DFT results

1. Ca3Au4Zn2In2 (P-3m1, trigonal), neutral gold-on-indium antisite, 33-atom cell: HSE06 density of states within about 0.4 eV of the Fermi level 0.403 states/eV per atom
2. Mg5Sn2 (C2/c), neutral Mg-on-Sn antisite, 28-atom cell: SCAN+rVV10 density of states within about 0.4 eV of the Fermi level 0.347 states/eV per atom
3. Ga7AlN6As2 (P3m1, trigonal), substitutional silicon impurity at the gallium site (site 4 of 7), 1 in 21: HSE06 density of states within about 0.4 eV of the Fermi level 0.092 states/eV per atom
4. MgRh6SiAs3 (P-6m2, hexagonal), neutral silicon-on-arsenic antisite, 33-atom cell: r2SCAN density of states within about 0.4 eV of the Fermi level 0.419 states/eV per atom
5. InGaB3Sb5 (Cm, monoclinic): HSE06 density of states within about 0.4 eV of the Fermi level 0.041 states/eV per atom
6. In3GeO6 (Cmc21, orthorhombic), neutral oxygen vacancy (site 1 of 4), 40-atom cell: r2SCAN density of states within about 0.4 eV of the Fermi level 0.069 states/eV per atom
7. LaAg8Te6 (R-3, rhombohedral): HSE06 density of states within about 0.4 eV of the Fermi level 0.313 states/eV per atom
8. PtPd6Au (P4/mmm, tetragonal), substitutional iridium impurity at the platinum site, 1 in 4: r²SCAN+rVV10 density of states within about 0.4 eV of the Fermi level 1.435 states/eV per atom